Calculations on WMo3S6Se2 [Imm2] (+5.4% shear strain between [001] and [100]) with r²SCAN+D3(BJ) yield a hole mass (harmonic mean over directions) of 0.757 m_e, an energy relative to the unstrained cell of 14.35 meV/atom and a shear stress of 4.568 GPa. With r²SCAN+D3(BJ), we obtain for SrPtCl6 [R-3m] (remark: doubtful) a hole mass (harmonic mean over directions) of 3.023 m_e. Calculations on rhombohedral Al3GaBP5 [R3m] with DFT-r2SCAN yield a mean electron mass of 0.21 m_e. With PET-OMAD-S (machine-learned potential), we obtain for Hg8SeTe7 [Pmm2] (remark: without LO-TO splitting) a top optical phonon of 153 cm-1. With r²SCAN+SOC, we obtain for trigonal RuSrTeO6 [P312] a largest spin moment on one atom of 1.527 μB and a largest orbital moment on one atom, in size of 0.030 μB. With DFT-r2SCAN, we obtain for Ga2InB2As5 [Imm2] (remark: doubtful: the gap is so narrow that the bands may be inverted) a mean electron mass of 0.35 m_e. Calculations on ScCrO4 [Cmcm] with MS-B86bl (remark: doubtful: it includes the strain energy of another functional's geometry) yield an energy relative to the I41/amd structure of 5.87 meV/atom. Calculations on tetragonal AlPt2Ti [P4/mmm] (-1% biaxial strain in the (001) plane) with PET-MAD-S 1.6 (machine-learned potential) (remark: without LO-TO splitting) yield a top optical phonon of 339 cm-1.